DFT results

1. rutile germanium(IV) oxide, (N(O) + N(O)) complex, charge +1, spin 1/2, about C1 symmetry, nucleus: Ge with 5 O at 1.86 to 1.94 Å and 1 N at 1.96 Å, 2.74 Å from the atom with the most spin: HSE (remark: this charge is never the stable one) e²qQ/h of ⁷³Ge 30.9 MHz, quadrupole asymmetry parameter 0.44, N↑ − N↓ in the atom's Voronoi cell 0.015 electrons, PAW-sphere s spin population of the atom 0.007 electrons, p-projected spin magnetization within the atom's PAW sphere 0.009 electrons, atomic d spin population ρd (PAW sphere) 0.003 electrons
2. sapphire (aluminum(III) oxide), (Ge(Al) + Ge(Al)) complex, charge -1, spin 1/2, about C1 symmetry, nucleus: Ge with 6 O at 1.90 to 2.14 Å, part of the defect and with the most spin: DD-PBE0 on HSE06 geometries (remark: this charge is never the stable one) e²qQ/h of ⁷³Ge 37.1 MHz, N↑ − N↓ in the atom's Voronoi cell 0.408 electrons
3. wurtzite aluminium nitride, (Ge(Al) + Hf(Al)) complex, charge -1, spin 1/2, about Cs symmetry, nucleus: Ge with 3 N at 1.99 to 2.00 Å and 1 Hf at 2.59 Å, part of the defect, 2.59 Å from the atom with the most spin: PBEsol on HSE06 geometries e²qQ/h of ⁷³Ge 53.0 MHz, N↑ − N↓ in the atom's Voronoi cell 0.165 electrons
4. cubic yttrium sesquioxide, (Ge(Y) + v(Y)) complex, charge -1, spin 1/2, on the Y site with 6 O at a mean 2.28 Å and the Y site with 6 O at a mean 2.28 Å, about C1 symmetry, nucleus: Ge with 4 O at 1.76 to 1.81 Å, part of the defect, 2.85 Å from the atom with the most spin: DD-PBE0 on HSE06 geometries (remark: this charge is never the stable one) e²qQ/h of ⁷³Ge 31.7 MHz, N↑ − N↓ in the atom's Voronoi cell -0.004 electrons